DFT results

crystal, space group, case, method, "work of adhesion to Ag(001) from a machine-learning potential (structure relaxed with the potential, not with DFT) [J/m²]", "wetting ratio with Ag(001) from a machine-learned potential (structure relaxed with that potential, not with DFT)", "MLIP interfacial energy with Ag(001) (MLIP-relaxed geometry, no DFT relaxation) [J/m²]"
tetragonal Sc₂Cu₂Sr₃O₅S₂, I4/mmm, partner: Ag(001), "a learned potential, on a structure that it relaxed and DFT didn't", 1.38, 0.53, 0.82